Simulation summary

amorphous InGaZnO4 with a low mass density of 5.24 g cm⁻³, interstitial H (charge 0; as H on metal; nearest metals Zn at 1.7 Å, In at 2.2 Å, Zn at 2.5 Å, Ga at 2.8 Å and In at 3.1 Å)
functional: HSE06 on r2SCAN geometries
remark: not checked against measurements; a learned potential made the glass; the structure isn't a minimum in HSE06; this form is never the stable one in HSE06
rms width of the whole ESR spectrum from In, Ga and H hyperfine coupling: 21.2 mT
second-moment width √M2 of the full In, Ga and H ESR hyperfine envelope omitting the nucleus with the largest share of M2: 15.2 mT
normalized participation ratio of the spin density (~170-atom cell): 0.040

Hf0.5Zr0.5O2:Ti (9.38 cat%) in the monoclinic P21/c phase, stress-free, one quasi-random Zr15Hf14Ti3O64 cell
functional: HSE06 on r2SCAN+rVV10 geometries
remark: not checked against measurements
computed Eg (counting any defect levels): 4.6 eV

Mg/Zr co-substituted wurtzite Al0.75Sc0.25N with cation-site fractions of 4.17% Mg and 4.17% Zr, stress-free, one quasi-random Al32Sc12Zr2Mg2N48 cell
functional: PBEsol
remark: the same calculation in r2SCAN+rVV10 missed its lab check
thickness coupling coefficient kt²: 21.4 %

a-In–Ga–Zn–O with cation ratio In:Ga:Zn = 5:1:6, O atom (bonded to 2 In and 2 Zn at 1.97 to 2.12 Å), defect-free, quenched sample 3
functional: HSE06 on r2SCAN geometries
remark: such values missed their lab check; a learned potential made the glass
electric quadrupole coupling constant C_Q of the O-17 nucleus: -3.23 MHz

phosphosilicate glass (PSG) with P:Si = 1:8 (Si32P4O74 model), reaction P=O + NH3 → P(NH2)-OH of one molecule with one P=O bond, at one 1.45 Å bond picked for a low transition state and for a low product, with the attacked P bonded to 4 O, and the double bond's O to 1 P, with the molecule beside it, before it reacts
functional: r2SCAN+rVV10
remark: the glass is a bond-switching model; other bonds change too
distance from the attacked P to the double bond's O: 1.45 Å
P–N_mol distance at the attacked P: 3.61 Å
interatomic distance between the reacting molecule's N and the migrating H: 1.03 Å
distance from the double bond's O to the transferred H: 1.91 Å

the gas-phase dissociation CH3Cl → CH2Cl + H
functional: B2GP-PLYP-D3(BJ)//ωB97X-D3(BJ)
remark: not checked against measurements
bond dissociation energy (BDE) at 0 K: 4.12 eV

diffusion of the Si vacancy along the coincidence interface of tetragonal MoSi2(110) with N-terminated wurtzite AlN(000-1), matched at 4:9 surface cells, rotated by 0.1°, AlN strained by -2.8% and -3.1%
functional: PBEsol
remark: the same calculation in r2SCAN missed its lab check; an idealized interface
migration energy barrier in the [-111] direction: 0.88 eV
Em (in-plane, ⊥ [-111]): 1.45 eV
lowest activation energy for migration along the boundary minus that in the bulk: 0.30 eV
migration barrier in the easiest direction minus the bulk's, plus the segregation energy: -0.88 eV

H3O⁺-mediated Si–O bond hydrolysis in Si(OH)3–OSiH3 (SiO2 cluster model) in aqueous solution, 3 further explicit waters, etchant at 1 mol/L, an alternative to the lowest path found, associative path
functional: DLPNO-CCSD(T)/CBS//B3LYP-D4 plus ωB97M-V/SMD solvation
remark: this method missed its lab check; probably too high, as the hydronium must stay beside the bond
activation free energy at 25 °C (largest rise from the reactants or any earlier minimum): 97.4 kJ/mol

the Σ5 (210)[001] symmetric tilt grain boundary in rock-salt ZrN
functional: r2SCAN + Landauer transport
remark: this method missed its lab check on pure metals' clean boundaries; may not be converged
Sharvin-corrected specific resistance: 1.49 fΩ m²
electron reflection coefficient R (mean): 62.2 %
area-normalised Landauer conductance, G/A: 0.4186 ×10¹⁵ S/m²

(101) surface of α-cristobalite SiO2 with a single-silanol density of 4.9 nm⁻², C atom (in a molecule with no bond to the surface; bonded to H, 2 C and Co; one of 5 alike) of intact adsorbed CoCp(CO)2, coverage 0.61 per nm²
functional: r2SCAN ΔSCF on r2SCAN+rVV10 geometries
remark: not checked against measurements
core-level C 1s binding-energy shift (relative to C bonded to H, 2 C and Co in gaseous CoCp(CO)2): -0.04 eV
initial-state part of the C 1s shift (relative to C bonded to H, 2 C and Co in gaseous CoCp(CO)2): 0.62 eV
final-state (screening) part of the C 1s shift (relative to C bonded to H, 2 C and Co in gaseous CoCp(CO)2): -0.66 eV

surface reaction Ta(CH3O)2(NH)* → Ta(CH3O)(NH)* + CH3O* on the N termination of ε-phase TaN(10-11)
functional: RPBE//rev-vdW-DF2
remark: this method puts whole depositions too far uphill
reaction energy E_rxn, non-interacting separate adsorbates: 0.05 eV

bond-breaking step that turns adsorbed Ti(NH2)I3 into adsorbed Ti(NH2)I2 plus iodine adatom on N/Ti-terminated TiN(100)
functional: RPBE//rev-vdW-DF2
remark: no saddle was found on the path
E_max(proposed path) − E(adsorbed reactant): 0.52 eV

pristine Mo(110), tricarbonyl(cycloheptatriene)molybdenum adsorbed on a full inhibitor layer of butanal (bound by butanal → C4H7O* + ½ H2; 5.9 per nm²), less one molecule per cell,, 1.54 nm² cell, gas at 10 Pa
functional: transition-state theory on optB88-vdW//r2SCAN+rVV10
remark: not checked against measurements; with estimated vibrations
base-10 logarithm of the equilibrium fractional coverage of the intact adsorbate at 250 °C, without reactions: -7.2

initially bare wurtzite ZnO(10-10), after replacing 3.0 O per nm² by 2 F each, removal of one surface atom as ZnF2(g), 1.34 nm² cell
functional: r2SCAN+rVV10
remark: not checked against measurements; an upper bound
ΔE_rem (minimum over sites found, any ligands supplied by the surface): 4.30 eV

reaction of adsorbed hfac with adsorbed H2O to give adsorbed Hhfac and adsorbed OH on Ir(111), Hhfac: hexafluoroacetylacetone (enol), hfac: hexafluoroacetylacetonate
functional: r2SCAN+rVV10//rev-vdW-DF2
remark: the same calculation in rev-vdW-DF2 missed its lab check; a lower minimum lies just before the saddle; the top lies below the separated reactants or products
ΔE‡ from the separately adsorbed reactants: 0.14 eV

gaseous W(O)H⁻, triplet, anion of: hydridooxotungsten
functional: B2GP-PLYP-D3(BJ)//ωB97X-D3(BJ)
remark: the singlet is spin-contaminated, so the true gap is probably about twice this; spin-contaminated
electronic energy of the singlet state with respect to the triplet state: 0.29 eV